Q: What does transition-state theory on optB88-vdW//r²SCAN+rVV10 (no better than guessing on published processes) give for the initial uptake of Mo(C6H6)2 with no inhibitor on bare cubic TaN(100), distorted versus amorphous SiO2 with 4.1 OH per nm² (partial pressure of the precursor: 10 Pa) (remark: r2SCAN+rVV10 missed its lab check on sticking probabilities; first steps on ideal surfaces, not a film's selectivity; one patch of a glass that a learned potential made; the limits are for a further step that takes 1 s or no time; the slab has a lower form; this approach missed its lab check on selectivity; uptake on SiO2 may be too low; uptake on TaN(100) is rough)?
A: The lower limit of log10 of the uptake rate on TaN(100) over that on SiO2 (150 °C) is 0.0, the lower limit of log10 of the uptake rate on TaN(100) over that on SiO2 (250 °C) is 0.5, the lower limit of log10 of the uptake rate on TaN(100) over that on SiO2 (350 °C) is 1.0, the upper limit of log10 of the uptake rate on TaN(100) over that on SiO2 (150 °C) is 3.4, the upper limit of log10 of the uptake rate on TaN(100) over that on SiO2 (250 °C) is 6.2 and the upper limit of log10 of the uptake rate on TaN(100) over that on SiO2 (350 °C) is 8.1.